Calculated properties

EAM (force field) gives Ti<sub>3</sub>Mo<sub>5</sub> (C2/m, No. 12) a lowest optical phonon at the zone centre (negative if imaginary) of 119.9 cm⁻¹.
Stillinger-Weber (force field) gives ordered Cd<sub>0.5</sub>Zn<sub>0.5</sub>S (P3m1, No. 156) a lowest optical phonon at the zone centre (negative if imaginary) of 98.30 cm⁻¹.